Computed values

Compound; Space group; Case; Method; IP [eV]
As4 Ba5 (001); #64; 2 Ba termination above As, from the bulk band edges; HSE06; 2.17
olivine-type Ca2SnS4 (100); -; Ca termination above 2 S, from the bulk band edges; r2SCAN+rVV10; 6.83